crystal & space group & case & experimental value & functional & remark & result \\
\hline
rhombohedral MgNi7S16 & R-3, no. 148 & - & - & r2SCAN & - & net magnetization 0.08 μB/atom \\
orthorhombic Ca2Cl3F & Ibam, no. 72 & - & - & r2SCAN+rVV10 & - & net magnetization 0.00 μB/atom \\
triclinic AgP15 & P-1, no. 2 & Ir_P center & - & the study of a defect (r2SCAN+rVV10, against HSE06's band edges) & - & defect formation energy E_f (EF at midgap, most favorable chemical potentials) 3.76 eV \\
trigonal ScGa35N36 & P3m1, no. 156 & - & - & r2SCANh & - & E_f -0.70 eV/atom \\
hexagonal BiTa7O19 & P-6c2, no. 188 & - & - & HSE06 & - & calculated smallest valence-to-conduction band separation at the same k-point 4.50 eV; calculated band gap with SOC 4.07 eV; mass density 8.82 g/cm3; energy above the lowest-energy combination of other phases -7 meV per atom \\
B20 NiSi & P213 & - & NiSi (Pnma): Young's modulus 132 GPa (average for polycrystalline thin film) & r2SCAN & - & modulus of rigidity (G) 45 GPa; tensile modulus 125 GPa \\
orthorhombic MnCo6Al5 & Cmmm, no. 65 & (131) surface & - & r2SCAN & - & surface energy 2.49 J/m2 \\
orthorhombic Ba2ZnS3 & Pnma, no. 62 & - & density 4.52 g/cm³ (orthorhombic, calculated from lattice parameters) & r2SCAN & - & mass density 4.49 g/cm3; energy above the lowest-energy combination of other phases -16 meV per atom; energy of cohesion 4.36 eV/atom \\
tetragonal Cu2BeSiTe4 & I-4, no. 82 & - & - & r2SCAN & - & volume per atom 25.0 Å³/atom \\
Mg2IrGa3 & Cmcm & - & - & r2SCAN & - & net magnetization 0.00 μB/atom \\
triclinic Cu19Sn16 & P1, no. 1 & (01-1) surface & - & r2SCAN & - & r2SCAN E_ads(CO2, molecular) -0.07 eV \\
Y3Al5O12 garnet & - & - & - & an estimate of Ce³⁺'s light (r2SCAN+U ΔSCF and a learned potential's force constants, scaled to measurement) & - & estimated Ce³⁺ 5d→4f emission energy 2.39 eV \\
trigonal ZnAlSbTe & P3m1, no. 156 & (11-22) surface & - & r2SCAN+rVV10 & - & surface energy 0.69 J/m2 \\
Hf3TaAl2C2 & P3m1 & - & - & LDA & - & volume per atom 15.3 Å³/atom \\
tetragonal CuMg2InSe4 & I-42m, no. 121 & - & - & r2SCAN & no self-trapped carrier was found & energy gain upon hole self-trapping 0.00 eV \\
monoclinic SrSI & C2/m, no. 12 & - & - & r2SCAN+rVV10 & - & E_f -1.77 eV/atom \\
GdMg2Cu & Cmcm & - & - & r2SCAN & - & K0 55 GPa \\
Nb2Ru3Ge2 & R3m & - & - & r2SCAN & - & net magnetization 0.00 μB/atom \\
trigonal ZrTa2C3 & P-3m1, no. 164 & - & - & r2SCAN & - & modulus of rigidity (G) 215 GPa; tensile modulus 522 GPa \\
monoclinic KNaZnAs2O7 & P21/c, no. 14 & - & - & r2SCAN & - & E_f -1.70 eV/atom \\
Na2Ba6Si4O15 & P21/c & - & - & r2SCAN & - & mass density 4.93 g/cm3; energy above the lowest-energy combination of other phases -5 meV per atom; energy of cohesion 5.91 eV/atom \\
tetragonal CaCu6As2 & P4/mmm, no. 123 & - & - & r2SCAN & - & volume per atom 15.2 Å³/atom \\
monoclinic CoTh3Te2 & C2/m, no. 12 & (001) surface, treated as non-magnetic & - & r2SCAN & - & vacuum work function 4.46 eV \\
orthorhombic Zr4AlN2 & Cmcm, no. 63 & - & - & r2SCAN & - & elongation of the equilibrium crystal shape 1.07; flatness of the minimum-surface-energy crystal shape 1.02; proportion of the equilibrium particle surface occupied by the dominant facet type 34 %; mean surface energy of the equilibrium morphology 1.889 J/m2; formation energy at a particle size of 5 nm -1.048 eV/atom; Wadell sphericity of the Wulff polyhedron 0.94 \\